Simulation summary

compound & case & method & remark & C 1s XPS peak position on a binding-energy scale zeroed at the adsorbate-free surface's vacuum level and calibrated with one measured line [eV] \\
\hline
α-cristobalite SiO$_{2}$ (101) with silanol number α$_{OH}$ = 4.9 nm⁻² (single silanols) & C atom (in a molecule with no bond to the surface; bonded to 2 H, N and C; one of 4 alike) of intact adsorbed SiH2(NEt2)2, surface coverage 0.61 nm⁻² & PBEsol ΔSCF on r²SCAN+rVV10 geometries & its lab check passed, but had no case like this & 291.59 \\